First-principles data

Compound, System, Theory, Remark, Result
"SiO₂(101) (α-cristobalite, 4.9 single silanols/nm²)", "reaction Zr-O-H* + InMe3 → Zr-O-InMe2* + CH4 (next cycle's ligand exchange; following O-H* + ZrCl4 → O-ZrCl3* + HCl and then O-ZrCl3* + H2O → O-ZrCl2(OH)* + HCl and then O-ZrCl2(OH)* + H2O → O-ZrCl(OH)2* + HCl and then O-ZrCl(OH)2* + H2O → O-Zr(OH)3* + HCl; the grafted Zr is bonded to one O and one OH of the surface), cell area 1.63 nm²", r²SCAN+rVV10, other bonds change too, d(In–O) of the new bond in the product 2.33 Å
TeZn, "substitutional aluminum on the zinc site, in the q = +1 charge state", r2SCAN, -, distance of the aluminum atom from its nominal lattice position 0.00 Å